- initially bare Si(111), with adatoms and rest atoms (2×2), after adsorbing 5.9 HBr per nm², reaction HBr(g) → HBr(surface, split or whole), 1.53 nm² cell: HSE06//r2SCAN+rVV10 (remark: r2SCAN+rVV10 missed its lab check on metals; a rebuilt layer, which a real surface needn't reach) mean reaction energy (from zero up to this coverage) -2.11 eV, mean reaction energy (from 3.9 per nm² up to this coverage) -1.04 eV